Simulation summary

Crystal  Space group  System  Theory  Remark  Result
BTe<sub>3</sub>O<sub>3</sub>F<sub>15</sub>  P6<sub>3</sub>/m, No. 176  biaxially strained by +3% in the (0001) plane  GW (G0W0 from r²SCAN)  -  computed minimum direct band gap 9.148 eV
LuZn<sub>2</sub>SbO<sub>6</sub>  R3, No. 146  -  r²SCAN  -  formation energy from the elements -2.23 eV atom⁻¹
iron cadmium germanide Fe<sub>4</sub>Cd<sub>3</sub>Ge  P4/mmm, No. 123  -  PBEsol+SOC  -  total magnetic moment per atom 0.91 μB per atom
InAl<sub>3</sub>As<sub>3</sub>Sb  Amm2, No. 38  -  SevenNet-l3i5 (machine-learned potential)  -  Debye temperature Θ<sub>D</sub> from the average sound velocity 269.2 K
sodium lithium actinium antimonide NaLi<sub>2</sub>AcSb<sub>2</sub>  P-3m1, No. 164  -  r²SCAN  -  computed minimum direct band gap 1.291 eV
SnSeTe  P3m1  -  LDA  -  DOS near E<sub>F</sub> (about ±0.2 eV) 0.560 states/eV per atom; mean magnitude of the group velocity on the Fermi surface 7.429 10⁵ m/s
W-Mo-Al compound WMo<sub>5</sub>Al<sub>2</sub>  P-4m2, No. 115  -  PET-OMat-S (machine-learned potential)  -  bulk modulus 220 GPa
Nb-Co-Ti compound NbCo<sub>6</sub>Ti<sub>5</sub>  Cmmm, No. 65  pressure: 8 GPa  GGA-PBEsol  doubtful: the average over energy may be far from the value at the Fermi level itself, and can even change the other way  DOS near E<sub>F</sub> (about ±0.4 eV) 1.153 states/eV per atom
WMo<sub>2</sub>S<sub>2</sub>Te<sub>4</sub>  P3m1, No. 156  -  vdW-DF2  -  volume per atom 26.6 Å³ per atom
A15 V<sub>3</sub>Au  -  -  PET-OMat-S (machine-learned potential)  -  bulk modulus 177 GPa
Nb4W2Mo3  P-3m1  -  r²SCAN  -  computed band gap 0.00 eV
4H-germanium  -  +3% shear deformation between [0001] and [11-20]  Tersoff (force field)  -  E(ε) − E(0) 3.394 meV atom⁻¹; shearing stress (τ) 1.595 GPa